First-principles data

When the (111) surface of Mg(NO3)2 in Pa-3 (ending in 3 O over N3O3) is calculated with r²SCAN, the perpendicular relaxation of the outermost oxygen atoms away from the slab's central plane is -0.79 angstrom.

When the (0001) surface of Sb2Te2S in R-3m (ending in Te over Sb) is calculated with r²SCAN+rVV10, the perpendicular relaxation of the outermost tellurium atoms away from the slab's central plane is -0.01 angstrom.

We ran r²SCAN on the (10-14) face of rhombohedral lithium nitrate (LiNO3) in R-3c (top layer O, then LiNO) and found that its perpendicular relaxation of the outermost oxygen atoms away from the slab's central plane is -0.03 angstrom.

We ran r²SCAN on the (100) face of tetragonal copper manganese arsenide (top layer MnCuAs, then MnCuAs) and found that its perpendicular relaxation of the outermost manganese atoms away from the slab's central plane is -0.29 angstrom, its perpendicular relaxation of the outermost copper atoms away from the slab's central plane is -0.20 angstrom and its perpendicular relaxation of the outermost arsenic atoms away from the slab's central plane is 0.15 angstrom.

We ran r²SCAN+rVV10 on the (100) face of orthorhombic CuGd2RbSe4 in Cmcm (top layer CuGd2RbSe4, then CuGd2RbSe4) and found that its perpendicular relaxation of the outermost rubidium atoms away from the slab's central plane is 0.24 angstrom, its perpendicular relaxation of the outermost gadolinium atoms away from the slab's central plane is -0.31 angstrom and its perpendicular relaxation of the outermost copper atoms away from the slab's central plane is -0.44 angstrom.

We ran r²SCAN on the (110) face of cubic TiHf3N4 in Pm-3m (top layer half a plane of Hf2N2, then HfTiN2) and found that its perpendicular relaxation of the outermost hafnium atoms away from the slab's central plane is -0.21 angstrom and its perpendicular relaxation of the outermost nitrogen atoms away from the slab's central plane is -0.10 angstrom.

When the (10-14) face of rhombohedral yttrium sulfate (Y2(SO4)3) in R-3c (top layer YO2, then O) is calculated with r²SCAN, the perpendicular relaxation of the outermost yttrium atoms away from the slab's central plane is -0.54 angstrom.

When the (110) surface of Ca2Sn3O8 in C2/m (ending in O over O and Ca) is calculated with r²SCAN, the perpendicular relaxation of the outermost oxygen atoms away from the slab's central plane is -0.12 angstrom.

When the (001) face of trirutile VTa2O6 (top layer half a plane of VO2, then TaO2) is calculated with r²SCAN+U, the perpendicular relaxation of the outermost vanadium atoms away from the slab's central plane is 0.12 angstrom and the perpendicular relaxation of the outermost oxygen atoms away from the slab's central plane is 0.09 angstrom.

We ran r²SCAN on the (130) surface of Sc7GeS5 in Cmcm (ending in ScGe over 2 Sc and 2 S) and found that its perpendicular relaxation of the outermost germanium atoms away from the slab's central plane is 0.02 angstrom and its perpendicular relaxation of the outermost scandium atoms away from the slab's central plane is -0.30 angstrom.

We ran r²SCAN on the (010) face of monoclinic NbZrO4 in C2/m (top layer NbZrO4, then NbZrO4) and found that its perpendicular relaxation of the outermost zirconium atoms away from the slab's central plane is 0.01 angstrom and its perpendicular relaxation of the outermost niobium atoms away from the slab's central plane is -0.15 angstrom.

We ran r²SCAN on the (111) face of tau-boride Co21Nb2B6 (top layer 3 Co, then 3 Co and 3 B) and found that its perpendicular relaxation of the outermost cobalt atoms away from the slab's central plane is -0.01 angstrom.

We ran r²SCAN on the (0001) face of rhombohedral Ir2La3 in R-3 (top layer half a plane of La, then 3 La) and found that its perpendicular relaxation of the outermost lanthanum atoms away from the slab's central plane is 0.03 angstrom.

We ran r²SCAN+rVV10 on the (102) face of orthorhombic SbAsS3 in Pnma (top layer half a plane of S, then Sb) and found that its perpendicular relaxation of the outermost sulfur atoms away from the slab's central plane is 0.00 angstrom.

When the (100) face of cubic potassium lead hexanitronickelate(II) (K2PbNi(NO2)6) in Fm-3 (top layer 2 O, then half a plane of K and N) is calculated with r²SCAN+U, the perpendicular relaxation of the outermost oxygen atoms away from the slab's central plane is 0.00 angstrom.

We ran r²SCAN+rVV10 on the (100) surface of Na(CH4ON2)Cl·H2O in C2 (ending in H over H and N) and found that its perpendicular relaxation of the outermost hydrogen atoms away from the slab's central plane is -0.49 angstrom.

When the (001) face of monoclinic VUCsO6 in P21/c (top layer O, then V) is calculated with r²SCAN, the perpendicular relaxation of the outermost oxygen atoms away from the slab's central plane is -0.15 angstrom.

We ran r²SCAN on the (100) face of monoclinic Al2Ca4Si2O11 in C2 (top layer half a plane of O, then Ca) and found that its perpendicular relaxation of the outermost oxygen atoms away from the slab's central plane is -0.26 angstrom.

When the (100) face of monoclinic Hf3Cu2Tl2Se8 in C2/m (top layer Se, then Tl) is calculated with r²SCAN+rVV10, the perpendicular relaxation of the outermost selenium atoms away from the slab's central plane is -0.38 angstrom.

When the (010) face of orthorhombic NiCu2F5 in Cmcm (top layer 2 F, then 2 Cu) is calculated with r²SCAN, the perpendicular relaxation of the outermost fluorine atoms away from the slab's central plane is -0.05 angstrom.

When the (010) face of orthorhombic Sb2SeS2 in Pnma (top layer Sb2SeS2, then Sb2SeS2) is calculated with r²SCAN+rVV10, the perpendicular relaxation of the outermost selenium atoms away from the slab's central plane is 0.11 angstrom.

When the (001) surface of Mg6Sn2Ge in Immm (ending in half a plane of Mg2Ge over Mg2Sn) is calculated with r²SCAN, the perpendicular relaxation of the outermost magnesium atoms away from the slab's central plane is -0.10 angstrom and the perpendicular relaxation of the outermost germanium atoms away from the slab's central plane is 0.00 angstrom.

We ran r²SCAN on the (110) surface of TbCu4In in F-43m (ending in half a plane of Cu over TbCu2In) and found that its perpendicular relaxation of the outermost copper atoms away from the slab's central plane is -0.31 angstrom.

When the (001) face of monoclinic TaS5 in P21/m (top layer 2 S, then S) is calculated with r²SCAN+rVV10, the perpendicular relaxation of the outermost sulfur atoms away from the slab's central plane is 0.01 angstrom.